Simulation summary

With r2SCAN+rVV10//rev-vdW-DF2, we obtain for the reaction ScI2* + H* → ScI* + HI* on Sc/Si-terminated ScSi(010) (axes c < a < b) (remark: the same calculation in rev-vdW-DF2 missed its lab check; close to its periodic image, so may depend on the cell's size; a lower minimum lies just before the saddle; no saddle, and the path may rise further; the top lies below the separated reactants or products) an energy of the proposed path's top above the separately adsorbed reactants of 2.68 eV.